## Pd5Te in C2/m, (010) surface, 7.9 Å film
vdW-DF-cx results
mean density of states in a window of roughly ±0.2 eV centred on EF: 0.707 states/eV per atom

## trigonal YCu3P2 in P-3m1, no. 164
DFT-r2SCAN results
mean density of states in a window of roughly ±0.2 eV centred on EF: 0.064 states/eV per atom

## Mn3Fe2Co, (010) film, about 8 Å thick (on the ordered crystal's own axes), with Pt for the outermost Mn
DFT-r2SCAN results
mean density of states in a window of roughly ±0.2 eV centred on EF: 0.821 states/eV per atom

## monoclinic Ca3Ga4Al2(010) slab in C2/m, no. 12, 4.4 Å film
DFT-r2SCAN results
mean density of states in a window of roughly ±0.2 eV centred on EF: 0.619 states/eV per atom

## orthorhombic Ti3TaW4 in Cmm2, no. 35
HISS results
mean density of states in a window of roughly ±0.2 eV centred on EF: 0.860 states/eV per atom

## Ti2Nb, (001) film, about 13 Å thick, with Hf for the outermost Ti
DFT-HSE06 results
mean density of states in a window of roughly ±0.2 eV centred on EF: 1.281 states/eV per atom

## tetragonal Y3AuZn2(110) slab in P4/mmm, no. 123, 10.0 Å film
WC results
mean density of states in a window of roughly ±0.2 eV centred on EF: 0.878 states/eV per atom

## Sc2InS, (11-20) film, about 9 Å thick (on the ordered crystal's own axes), with Te for the outermost S
DFT-r2SCAN results
mean density of states in a window of roughly ±0.2 eV centred on EF: 0.695 states/eV per atom

## CdSnBi2 in I-42d, (110) surface, 7.1 Å film
r2SCAN+SOC results
mean density of states in a window of roughly ±0.2 eV centred on EF: 0.213 states/eV per atom

## monoclinic Na6CdGe2(010) slab in C2/m, no. 12, 5.2 Å film
DFT-PBEsol results
mean density of states in a window of roughly ±0.2 eV centred on EF: 0.240 states/eV per atom

## orthorhombic Y3Pt2Si3(010) slab in Cmcm, no. 63, 10.3 Å film
DFT-HSE06 results
mean density of states in a window of roughly ±0.2 eV centred on EF: 0.290 states/eV per atom

## Sc2Au4ZnGa in R-3m
r2SCAN+SOC results
mean density of states in a window of roughly ±0.2 eV centred on EF: 0.421 states/eV per atom

## orthorhombic BaAsF(001) slab in Cmcm, no. 63, 4.3 Å film
DFT (LDA) results
mean density of states in a window of roughly ±0.2 eV centred on EF: 0.999 states/eV per atom

## monoclinic FePdNi4(110) slab in C2/m, no. 12, 6.4 Å film
DFT-PBEsol results
mean density of states in a window of roughly ±0.2 eV centred on EF: 1.258 states/eV per atom
spin polarization around the Fermi energy: -74.00 %
largest on-site spin moment: 2.933 μ_B

## orthorhombic LaAuInGa2(100) slab in Imm2, no. 44, 8.7 Å film
DFT (LDA) results
mean density of states in a window of roughly ±0.2 eV centred on EF: 0.654 states/eV per atom

## monoclinic Ca3PdZn8(100) slab in C2/m, no. 12, 13.1 Å film
DFT-PBEsol results
mean density of states in a window of roughly ±0.2 eV centred on EF: 0.431 states/eV per atom